First-principles data

When TlEuS2 (space group R-3m, #166) is calculated with r2SCAN, the density is 6.43 g/cc, the decomposition energy (negative if stable) is 18 meV/atom, the E_coh is 3.97 eV per atom and the density of states at the Fermi energy is 0.64 per eV per atom.

When Ag2Hf(BO3)2 (space group C2/m, #12) is calculated with r2SCAN+rVV10, the density is 6.63 g/cc, the decomposition energy (negative if stable) is 51 meV/atom and the E_coh is 6.13 eV per atom.

When Lu3RhAl5 (space group P-62m) is calculated with r2SCAN, the density is 7.29 g/cc, the E_coh is 4.75 eV per atom and the density of states at the Fermi energy is 0.312 per eV per atom.

We ran r2SCAN+rVV10 on Cs3Bi2Br9 perovskite and found that its density is 4.82 g/cc, its decomposition energy (negative if stable) is -19 meV/atom and its E_coh is 2.91 eV per atom. Experimentally, Cs3Bi2Br9 (P-3m1) has a density of 4.65 g/cm³.

When Cs3Tl2Cl5 (space group P4/mmm, #123) is calculated with r2SCAN+rVV10, the density is 5.24 g/cc, the decomposition energy (negative if stable) is 14 meV/atom and the E_coh is 3.24 eV per atom.

When CaMgZnN2 (space group P3m1) is calculated with BEEF-vdW, the density is 3.99 g/cc.

When Mg2MnZn (space group F-43m, #216) is calculated with r2SCAN, the density is 4.05 g/cc, the E_coh is 2.02 eV per atom and the density of states at the Fermi energy is 0.344 per eV per atom.

We ran PBE on BeB2C2 (space group P63/mmc) (no spin) and found that its density is 2.31 g/cc, its E_coh is 6.46 eV per atom and its density of states at the Fermi energy is 0.02 per eV per atom.

We ran r2SCAN+rVV10 on BaFe2Se4 (space group I-4, #82) and found that its density is 4.62 g/cc and its E_coh is 4.18 eV per atom.

We ran r2SCAN+rVV10 on LuWN3 (space group R3c) and found that its density is 11.15 g/cc, its decomposition energy (negative if stable) is 14 meV/atom and its E_coh is 6.68 eV per atom.

We ran PBEsol on NaFeS2 (space group I-42d, #122) and found that its density is 2.72 g/cc.

When Co2CrCl6 (space group Pnnm) is calculated with r2SCAN+U+rVV10, the density is 3.43 g/cc and the decomposition energy (negative if stable) is 47 meV/atom.